r2SCAN+rVV10//rev-vdW-DF2 gives the reaction chd* → cyclo[CH2CHCHCHCHCH]* + H* on Mo(110) precovered with 1.1 PhMe per nm² (1.75 nm² cell, chd: 1,3-cyclohexadiene) (remark: the same calculation in rev-vdW-DF2 missed its lab check on clean surfaces' barriers) a forward activation barrier from the adsorbed reactant of 0.35 eV.